Simulation summary

Compound & Space group & System & Functional & Result \\
\hline
alpha-Sn & - & point defect $\mathrm{Al_{Sn}}$, 12.5% Al doping & HSE06 hybrid DFT & density of states within about 0.4 eV of the Fermi level 0.351 states/eV per atom \\
TiRuGe & Pnma & As substituting for Ge, 1 in 8 & BEEF-vdW & density of states within about 0.4 eV of the Fermi level 0.618 states/eV per atom \\
VIr3 & Pm-3m & Cd substituting for V, 1 in 8 & SCAN+rVV10 & density of states within about 0.4 eV of the Fermi level 0.592 states/eV per atom \\
WMoSn & I4/mmm, no. 139 & - & DFT (PBEsol) & density of states within about 0.4 eV of the Fermi level 0.403 states/eV per atom \\
Cu8Ge & I4/mmm & Pd substituting for Cu (next to 10 Cu and 2 Ge), 1 in 24 & r2SCAN meta-GGA & density of states within about 0.4 eV of the Fermi level 0.313 states/eV per atom \\
Ru$_{4}$Co$_{5}$ & I4/mmm, no. 139 & - & HSE06 hybrid DFT & density of states within about 0.4 eV of the Fermi level 0.588 states/eV per atom; spin polarisation near the Fermi level -11.42 %; largest spin moment on one atom 2.136 μB \\
Hf$_{2}$Pt$_{9}$Bi & P4/mmm, no. 123 & neutral point defect $\mathrm{Hf_{Pt}}$ (site 3 of 4), calculated in a cell of 24 atoms & HISS & density of states within about 0.4 eV of the Fermi level 0.361 states/eV per atom \\
MnPt$_{3}$Al$_{2}$ & P4/mmm, no. 123 & point defect $\mathrm{Co_{Pt}}$ (next to 8 Al and 4 Pt), 1 of 12 replaced & DFT (PBEsol) & density of states within about 0.4 eV of the Fermi level 0.335 states/eV per atom; net spin moment of the cell 0.000 μB; largest spin moment on one atom 3.696 μB \\
WAl$_{5}$ & P6$_{3}$22, no. 182 & - & r2SCAN meta-GGA & density of states within about 0.4 eV of the Fermi level 0.173 states/eV per atom \\
Hf$_{2}$TiRh$_{2}$NiAl$_{3}$ & Amm2, no. 38 & neutral point defect $\mathrm{Al_{Rh}}$, calculated in a cell of 27 atoms & mBEEF & density of states within about 0.4 eV of the Fermi level 0.423 states/eV per atom \\
ZrTiSe$_{4}$ & P2/m, no. 10 & point defect $\mathrm{Sb_{Zr}}$, 1 of 4 replaced & DFT-LDA & density of states within about 0.4 eV of the Fermi level 0.306 states/eV per atom \\
TiIrRhGa & I$\bar{4}$m2, no. 119 & - & SG4 & density of states within about 0.4 eV of the Fermi level 0.296 states/eV per atom \\
HfTi$_{3}$Pd$_{2}$ & P4mm, no. 99 & neutral point defect $\mathrm{Va_{Pd}}$ (8-fold site), calculated in a cell of 24 atoms & DFT (PBEsol) & density of states within about 0.4 eV of the Fermi level 0.848 states/eV per atom \\
CaCuSb & P6$_{3}$/mmc, no. 194 & point defect $\mathrm{Te_{Sb}}$, 1 of 8 replaced & DFT (PBEsol) & density of states within about 0.4 eV of the Fermi level 0.338 states/eV per atom \\
Nb$_{3}$B$_{4}$ & C2/m, no. 12 & point defect $\mathrm{Ta_{Nb}}$ (7-fold site), 1 of 15 replaced & optB88-vdW & density of states within about 0.4 eV of the Fermi level 0.302 states/eV per atom \\
Y$_{8}$Si$_{3}$Te$_{3}$Se & R$\bar{3}$m, no. 166 & neutral point defect $\mathrm{H_{i}}$, calculated in a cell of 30 atoms & HSE06 hybrid DFT & density of states within about 0.4 eV of the Fermi level 0.304 states/eV per atom \\